{"compound": "BaO6W2", "space_group": "Cmcm", "system": "temperature: 300", "method": "Boltzmann equation in r2SCAN", "remark": "without scattering by electrons; metallic, and in good metals electrons carry most of the heat; the lattice part leaves out scattering by electrons, so may be too high", "avg. lattice thermal conductivity (LTC) at 300 K with the r2SCAN meta-GGA [W/m·K]": 9.56, "lattice thermal conductivity along the least conductive direction at 300 K (BTE, r2SCAN) [W/m·K]": 5.73, "lattice thermal conductivity anisotropy ratio κ_max/κ_min at 300 K (BTE, r2SCAN)": 2.81}
{"compound": "Ga2GeN4Zn", "space_group": "Pmn21", "system": "temperature: 300", "method": "Boltzmann equation in r2SCAN", "avg. lattice thermal conductivity (LTC) at 300 K with the r2SCAN meta-GGA [W/m·K]": 91.87, "lattice thermal conductivity along the least conductive direction at 300 K (BTE, r2SCAN) [W/m·K]": 89.57, "lattice thermal conductivity anisotropy ratio κ_max/κ_min at 300 K (BTE, r2SCAN)": 1.06, "mean relative spectral width of the phonon modes at 300 K from Boltzmann transport theory at the r²SCAN level [%]": 0.45, "ratio of coherence conductivity κ_c to total lattice thermal conductivity κ_L at 300 K (BTE with the r2SCAN functional) [%]": 0.26}
{"compound": "AsInO3", "space_group": "Pnma", "system": "temperature: 300", "method": "Boltzmann equation in r2SCAN", "avg. lattice thermal conductivity (LTC) at 300 K with the r2SCAN meta-GGA [W/m·K]": 8.14, "lattice thermal conductivity along the least conductive direction at 300 K (BTE, r2SCAN) [W/m·K]": 7.48, "lattice thermal conductivity anisotropy ratio κ_max/κ_min at 300 K (BTE, r2SCAN)": 1.15, "mean relative spectral width of the phonon modes at 300 K from Boltzmann transport theory at the r²SCAN level [%]": 1.82, "ratio of coherence conductivity κ_c to total lattice thermal conductivity κ_L at 300 K (BTE with the r2SCAN functional) [%]": 4.50}
{"compound": "orthorhombic GaLuO3", "system": "temperature: 300", "method": "Boltzmann equation in r2SCAN", "avg. lattice thermal conductivity (LTC) at 300 K with the r2SCAN meta-GGA [W/m·K]": 6.4, "lattice thermal conductivity along the least conductive direction at 300 K (BTE, r2SCAN) [W/m·K]": 6.22, "lattice thermal conductivity anisotropy ratio κ_max/κ_min at 300 K (BTE, r2SCAN)": 1.08, "mean relative spectral width of the phonon modes at 300 K from Boltzmann transport theory at the r²SCAN level [%]": 2.30, "ratio of coherence conductivity κ_c to total lattice thermal conductivity κ_L at 300 K (BTE with the r2SCAN functional) [%]": 8.03}
{"compound": "CdZn3S4", "space_group": "I-42m", "system": "temperature: 300", "method": "Boltzmann equation in r2SCAN", "avg. lattice thermal conductivity (LTC) at 300 K with the r2SCAN meta-GGA [W/m·K]": 14.0, "lattice thermal conductivity along the least conductive direction at 300 K (BTE, r2SCAN) [W/m·K]": 13.25, "lattice thermal conductivity anisotropy ratio κ_max/κ_min at 300 K (BTE, r2SCAN)": 1.09, "mean relative spectral width of the phonon modes at 300 K from Boltzmann transport theory at the r²SCAN level [%]": 1.49, "ratio of coherence conductivity κ_c to total lattice thermal conductivity κ_L at 300 K (BTE with the r2SCAN functional) [%]": 0.92}